Computed values

According to HSE, Sn substituting for S in famatinite Cu3SbS4 (25% Sn doping) has an average DOS within approximately ±0.4 eV of the Fermi level of 0.276 states/eV per atom.